rev-vdW-DF2//r2SCAN+rVV10 run on Ge(001)-(2×1), bare except at the reaction site, reaction F* + H* → HF(g) (recombinative desorption) at neighbouring atoms of two dimers in one row (Ge-F and Sn-H), 2.56 nm² cell (remark: r2SCAN+rVV10 missed its lab check on barriers) finished: forward activation energy = 1.13 eV, reverse reaction barrier relative to the adsorbed product state = 0.61 eV
rev-vdW-DF2 run on uncoated RuAl(110) substrate, ordered monolayer of the carboxylic acid C3H6O2 (R-COOH → RCOO* + ½ H2, R = ethyl), 3.19 molecules per nm², 2 per cell (remark: not checked against measurements; r2SCAN+rVV10's magnetism here may be an artefact) finished: reaction energy per molecule relative to the uncoated surface and gas-phase molecules (negative = favorable) = -1.44 eV, monolayer formation energy per unit area from the uncoated surface and the gas (negative if favourable) = -4.6 eV/nm², surface work function prior to functionalisation = 4.94 eV
RPBE at r2SCAN's lattice run on periclase (magnesium monoxide), Na substitutional on Mg adjacent to a H interstitial defect, charge 0, Cs symmetry finished: hydrogen–oxygen bond distance in the defect center = 0.973 Å, H···O distance from the defect H atom to the nearest acceptor it points toward = 2.257 Å, sodium–hydrogen bond distance in the defect center = 1.801 Å
r2SCAN run on Si2CN4 (silicon carbodiimide nitride) [No. 41], Bi substitutional on C (remark: the spin is unsure) finished: no. of unpaired electrons for defect charge 0 = 1, no. of unpaired electrons for defect charge -1 = 0.0, no. of unpaired electrons for defect charge -2 = 1, no. of unpaired electrons for defect charge -3 = 0.0, Bi local moment for q = -2 (PAW sphere) = 0.46 Bohr magnetons
HSE06 run on monoclinic zirconium(IV) oxide, Mn substitutional on Zr, charge 0, spin 3/2, about C1 symmetry, nucleus: Zr with 7 O at 2.04 to 2.26 Å, 3.12 Å from the atom with the most spin (remark: not checked against measurements) finished: quadrupolar coupling constant of ⁹¹Zr = -20.1 MHz, asymmetry parameter η = 0.24
r2SCAN on HSE06 geometries run on rutile tin(IV) oxide, Ga substitutional on Sn adjacent to a Nb substitutional on Sn, charge +1, spin 1/2, about Cs symmetry, nucleus: O with 1 Ga at 1.96 Å and 2 Sn at 2.09 to 2.10 Å, 2.78 Å from the atom with the most spin, mean of 2 alike finished: CQ(¹⁷O) = 6.06 MHz, atomic spin population (Voronoi partitioning) = 0.047 electrons
r2SCAN+rVV10 run on monoclinic (P21/c) HfO2 with Y on 3.12% of the cation sites and F on 1.56% of the anion sites, stress-free, one quasi-random Hf31YO63F cell (remark: not checked against measurements) finished: bulk modulus (Voigt–Reuss–Hill average) = 190 GPa, isotropic aggregate shear modulus, (GV + GR)/2 = 102 GPa
DD-PBE0 on r2SCAN geometries run on one Ir interstitial in phosphorus-doped silica glass with one P per eight Si, charge 0, mean over cells' lowest sites (remark: not checked against measurements; the glass is a bond-switching model) finished: dissolution energy with respect to a free Ir atom = -2.11 eV
LC-ωPBE-D3(BJ)/SMD//B3LYP-D4 run on aqueous cleavage of the Zn-O bond of Zn(OH)(H2O)2-OSn(OH)3 (a cluster model of an oxide of In, Ga, Zn or Sn, such as IGZO or ITO) by HF with H3O⁺, 3 further explicit waters, etchant at 1 mol/L, its parts already together, a path on which the metal first binds the new group (remark: this method missed its lab check; includes the metal's uptake of water; the metal may hold too few waters; forms with a further bridge, which can be much lower, were left out) finished: Gibbs free energy of the reactant complex relative to the separated reactants at 25 °C = -151.5 kJ/mol, ΔG of TS1 for Zn-F bond formation at 25 °C with respect to the separate reactants = -142.5 kJ/mol, relative Gibbs energy of intermediate 1 (bond intact, new group other than H2O on the metal center, 25 °C, separated reactants = 0) = -154.2 kJ/mol, ΔG(TS3, Zn–O cleavage) vs. separated reactants at 25 °C = -124.4 kJ/mol
r2SCAN molecular dynamics run on bare amorphous InGaZnO4, one impact of a neutral 25 eV H atom, incident along the normal, aimed at a point 0.1 Å from the highest In atom, on a line that passes 1.69 Å from O at the top and 0.10 Å from In 1.2 Å below the top, slab at 0 K, depths below the host's highest atom, negative above it (remark: the pseudopotentials make the closest collision's repulsion too high; one trajectory, not a mean; a learned potential made the glass) finished: E_kin of the projectile at 5.4 fs = 20.63 eV, E_kin of the projectile at 6.4 fs = 24.13 eV, E_kin of the projectile at 7.3 fs = 24.24 eV, E_kin of the projectile at 8.2 fs = 24.19 eV
LAK ΔSCF on r2SCAN geometries run on amorphous oxide with a metal composition of In:Ga:Zn = 5:1:3, O atom (neighbours Ga at 1.82 Å (which has 4 O), In at 2.07 Å (5 O), In at 2.19 Å (6 O)), defect-free, quenched sample 5 (remark: not checked against measurements; a learned potential made the glass) finished: O 1s core-level binding energy shift relative to the O average in the defect-free film = 0.31 eV
r2SCAN run on a-InZnO (In:Zn = 1:3), Zn atom (bonded to 4 O; 2.45 Å from the defect) at an O vacancy with one H 3.9 Å away (charge -1; as H on metal; the missing O was bonded to 1 In and 3 Zn; the metals nearest to the vacant site are Zn at 1.5 Å, Zn at 1.7 Å, Zn at 1.8 Å, Zn at 2.6 Å and Zn at 2.9 Å) (remark: not checked against measurements; a learned potential made the glass; metals trap two of the electrons, and in HSE06 such forms are almost never as stable as charge +1; without the cell's charged background, about 0.2 eV higher per unit of positive charge; with the core hole its sign may differ) finished: initial-state Zn 1s binding energy relative to the average for zinc in the defect-free film = -0.36 eV, initial-state Zn 1s core-level binding energy shift relative to the same atom in the defect-free structure = 0.00 eV
ωB97M-V/SMD//B3LYP-D4 with 12 explicit outer waters run on the aqueous equilibrium [NbO(C2H3O2)(OH)2(H2O)2] + C2H4O2 ⇌ [NbO(C2H3O2)(C2H4O2)(OH)2(H2O)] + H2O, ligand, in any protonation state: acetate (remark: not checked against measurements, and ωB97M-V/SMD's mean absolute error on binding constants is 2.5 log units) finished: decadic logarithm of Keq at 25 °C = -0.6, ΔG° of reaction at 25 °C = 3.4 kJ/mol
r2SCAN+rVV10 on r2SCAN geometries run on Ir interstitial in a-AlN, charge +1, mean over cells (remark: not checked against measurements; a learned potential made the glass; a lower path may be missing; an electronic state is unsure) finished: barrier for 10 Å migration out of its deepest site = 3.61 eV
optB88-vdW//rev-vdW-DF2 run on reaction HCl* → Cl* + H* on Si-terminated PtSi(011) (axes b < a < c) precovered with 10.1 Si per nm², 1.58 nm² cell (remark: the same calculation in rev-vdW-DF2 missed its lab check on clean surfaces' barriers) finished: intrinsic activation energy of the surface step, from the adsorbed reactant = 0.06 eV, Ea of the reverse step, with the products adsorbed apart as the reference = 1.68 eV, apparent activation energy relative to the gas-phase reactant = -0.32 eV, coverage-induced shift of the transition-state energy from its clean-surface value, both relative to the gas phase = -0.21 eV
PBE0-D3(BJ)//ωB97X-D3(BJ) run on the reactant complex of the gas-phase oxidative addition RuCl2(CO)2 + CH3CH2I → Ru(C2H5)Cl2I(CO)2, singlet (remark: not checked against measurements) finished: relative enthalpy at 298 K (vs. separated reactants) = -95.5 kJ/mol